Calculations on an isolated gold adatom supported on monolayer hexagonal BN with r²SCAN+rVV10 yield a distance to the nearest N atom (at its lowest site) of 2.40 Å, a height above the clean surface's outermost atom (at its lowest site) of 2.46 Å, a Bader charge (at its lowest site) of -0.11 e and a magnitude of its Hirshfeld spin moment (at its lowest site) of 0.81 μB.